Formula	Space group	System	Functional	Density of electronic states g(E) within roughly 0.2 eV on either side of the Fermi level [states/eV per atom]
MoN5Ti4	C2/m	(100) slab, t_film = 8.6 Å	PBEsol	0.474